Calculated properties

SevenNet-l3i5 (machine-learned potential) run on Co8Fe3Ru3Ni2 (Fmm2) (remark: doubtful: the cell and its end members may not have kept one structure) finished: alloy formation enthalpy from the P-4m2 parent compounds Co₄Fe₃Ni and Co₄Ru₃Ni = 13.18 meV atom⁻¹